PET-OMat-S (machine-learned potential) run on Ta5VRhNi in Pmm2 finished: G_VRH = 86.34 GPa, Hill-averaged Young's modulus = 226.7 GPa, maximum phonon frequency at Γ (simulation cell) = 290.4 1/cm, E_mix (ref. V6RhNi and Ta6RhNi, both Pm-3) = 23.08 meV per atom, Voigt-Reuss-Hill Poisson ratio ν_VRH = 0.313, polycrystalline longitudinal elastic wave velocity v_l = 4.716 km/s
PET-MAD-S 1.6 (machine-learned potential) run on BaAg4As2 in P42/mnm finished: G_VRH = 25.60 GPa, Hill-averaged Young's modulus = 67.53 GPa, elastic stiffness coefficient c11 = 86.86 GPa, elastic stiffness coefficient c12 = 56.18 GPa, elastic stiffness coefficient c13 = 43.47 GPa, elastic stiffness coefficient c33 = 99.09 GPa
PET-MAD-S 1.6 (machine-learned potential) run on MgPt5Ag2 in I4/mmm finished: G_VRH = 50.92 GPa, Hill-averaged Young's modulus = 137.7 GPa, elastic stiffness coefficient c11 = 197.4 GPa, elastic stiffness coefficient c12 = 132.2 GPa, elastic stiffness coefficient c13 = 134.0 GPa, elastic stiffness coefficient c33 = 204.1 GPa
r2SCAN run on HgMgZn2Te4 in Pm finished: G_VRH = 18.47 GPa, Hill-averaged Young's modulus = 48.54 GPa, maximum phonon frequency at Γ (simulation cell) = 260.7 1/cm, E_mix (ref. HgZn3Te4 and HgMg3Te4, both Pmm2) = 6.740 meV per atom, Voigt-Reuss-Hill Poisson ratio ν_VRH = 0.314, polycrystalline longitudinal elastic wave velocity v_l = 3.446 km/s
PET-OMat-S (machine-learned potential) run on Cr3MnO8 in Cm finished: G_VRH = 50.64 GPa, Hill-averaged Young's modulus = 134.6 GPa, Voigt-Reuss-Hill Poisson ratio ν_VRH = 0.329, polycrystalline longitudinal elastic wave velocity v_l = 6.987 km/s, v_t (polycrystal) = 3.530 km/s, Debye temperature derived from elastic moduli = 521.4 K
PET-OMat-S (machine-learned potential) run on Mg2ScCu in I4/mmm finished: G_VRH = 26.50 GPa, Hill-averaged Young's modulus = 68.24 GPa, elastic stiffness coefficient c11 = 84.84 GPa, elastic stiffness coefficient c12 = 36.92 GPa, elastic stiffness coefficient c13 = 43.68 GPa, elastic stiffness coefficient c33 = 65.13 GPa
PET-OMAD-S (machine-learned potential) run on Y3PtZn3Si2 in P-62m finished: G_VRH = 58.67 GPa, Hill-averaged Young's modulus = 145.6 GPa, elastic stiffness coefficient c11 = 154.4 GPa, elastic stiffness coefficient c12 = 40.70 GPa, elastic stiffness coefficient c13 = 76.04 GPa, elastic stiffness coefficient c33 = 156.1 GPa
PET-OMat-S (machine-learned potential) run on Ca2Pd in P-62m finished: G_VRH = 14.69 GPa, Hill-averaged Young's modulus = 38.87 GPa, elastic stiffness coefficient c11 = 52.48 GPa, elastic stiffness coefficient c12 = 28.06 GPa, elastic stiffness coefficient c13 = 30.42 GPa, elastic stiffness coefficient c33 = 46.34 GPa